Formula  Symmetry  System  Functional  Remark  Result  measured
Sc2Te3  Fddd  -  r2SCAN+rVV10  -  net spin moment 0.00 μB/atom  -
Mg12Zn7Al2  P-3  (2-1-11) surface  r2SCAN  -  surface energy γ 0.79 J m-2  -
Ca7CuAl17Se32  P1  -  r2SCAN  -  shear modulus μ 20 GPa; elastic modulus (E) 51 GPa  -
orthorhombic O4Rb3Ta  No. 62  -  r2SCAN  -  theoretical density 4.78 g/cm3; energy relative to the most stable decomposition products -93 meV/atom; cohesion energy 5.11 eV/atom  -
monoclinic SbSe2Ta2  No. 11  -  r2SCAN+D3  -  V/N 21.1 Å³/atom  -
zincblende InP  -  -  HSE06  -  calculated minimum direct band gap 1.42 eV; calculated energy gap including spin-orbit interaction 1.39 eV  band gap = 1.35 eV (sphalerite, at Γ), band gap = 1.3 eV (p-type)
tetragonal AuInTe2  No. 115  -  r2SCAN+rVV10  -  V/N 32.8 Å³/atom  -
Mg2CdAs2  P-4m2  no spin  r2SCAN  -  theoretical density 4.23 g/cm3; cohesion energy 2.61 eV/atom  -
orthorhombic AlGd  No. 57  (140) facet  r2SCAN  -  surface energy γ 1.18 J m-2  -
CuMoS3  Pmc21  -  r2SCAN  -  V/N 21.7 Å³/atom  -
monoclinic O10TiV2W  No. 4  -  r2SCAN+U  -  net spin moment 0.00 μB/atom  -
hexagonal InSe6Ta2W  No. 174  -  r2SCAN+rVV10  -  net spin moment 0.00 μB/atom  -
trigonal Bi2S2Te  No. 156  -  rev-vdW-DF2  -  theoretical density 6.98 g/cm3; energy relative to the most stable decomposition products 19 meV/atom  -
Ru2ZrSi  Fm-3m  (210) surface  r2SCAN  -  surface energy γ 2.51 J m-2  -
orthorhombic LaO6Ru2Sr  No. 31  -  r2SCAN  -  formation energy from the elements -2.23 eV/atom  -
hexagonal Hf9N10Rb  No. 194  -  r2SCAN  -  calculated E_g 0.00 eV  -
Cs13NaMgGe16  P21/c  (001) surface  r2SCAN  perhaps lowered by a distortion  surface energy γ 0.23 J m-2  -
orthorhombic Bi2Fe4Ir3Ti9  No. 44  -  r2SCAN  -  formation energy from the elements -0.45 eV/atom  -
tetragonal As2CaSi  No. 122  -  a search for surface states (r2SCAN)  -  calculated band gap narrowing due to unoccupied surface states 0.43 eV; calculated extent of occupied surface states into the band gap 0.00 eV; calculated part of the energy gap E_g taken up by surface states 0.43 eV  -
SrPr2Sc2O7  P21  -  r2SCAN+rVV10  -  formation energy from the elements -3.69 eV/atom  -
trigonal Al4Be15O21  No. 157  -  r2SCAN  -  net spin moment 0.00 μB/atom  -
MgZnTe2  I-42d  -  r2SCAN+rVV10  -  hydrogenic donor binding energy 30.9 meV; donor Bohr radius 26.8 Å; static dielectric constant for point-charge screening 8.7  -
Mg4NbRh4Ga  Cmmm  (010) surface  learned potential, on a structure that it relaxed and DFT didn't  -  O adsorption energy from a machine-learned potential (geometry optimized with that potential, not DFT) -1.40 eV; adsorption energy of OH predicted by a machine-learned interatomic potential on its own optimized structure, with no DFT optimization -1.53 eV; adsorption energy difference (O minus OH) from a machine-learning interatomic potential at its own optimized geometry without DFT reoptimization 0.13 eV  -
rhombohedral C2S2ScTlZr2  No. 166  -  r2SCAN  -  theoretical density 6.22 g/cm3; energy relative to the most stable decomposition products 239 meV/atom; cohesion energy 5.92 eV/atom; DOS(E_F) 0.12 per eV per atom  -